DFT results

TaWMo2S8 [P3m1, trigonal], +1% biaxial strain in the (0001) plane / HSE06+D3(BJ) / calculated band gap 0.00 eV
VPtAl [F-43m, cubic] / EV93 (remark: doubtful: the gap is so narrow that the bands may be crossed or inverted) / calculated band gap 0.09 eV
Sc3Bi2Se [Immm, orthorhombic] / HSEsol / calculated band gap 0.00 eV
Rb2AcYTeS3 [Pm] / DD-RSH-CAM / calculated band gap 3.48 eV
rhombohedral BaTiO3 [R3m], +1.6% biaxial strain in the (0001) plane / r²SCANh / calculated band gap 3.81 eV; vs experiment: BaTiO3 (P4mm): band gap = 3.3 eV (n-type)
Be2AuGaSe4 [I-42m, tetragonal] / LDA / calculated band gap 0.94 eV
KHfF5 [Immm] / SG4 / calculated band gap 6.75 eV
Mo2O3 (molybdenum(III) oxide) [R-3c, rhombohedral], +1% uniaxial strain along [11-20] / HSE06 / calculated band gap 0.00 eV